Computed values

r²SCAN+rVV10 gives Cl2 adsorbed on Mo(110), with half a layer of O in threefold hollows (2×1) (coverage 0.89 per nm², reacted: split into 2 × Cl (on Mo), 1 Cl-Cl bond opened) a d_min(Cl_ads-Mo_surf) of 2.48 angstrom.
rev-vdW-DF2 predicts that atomic Cl adsorbed on bare β-Mo2N(001) (coverage 0.69 per nm²) (remark: the surface is metastable, as it has a lower form; a bond of the surface opens) has a d_min(Cl_ads-Mo_surf) of 2.55 angstrom.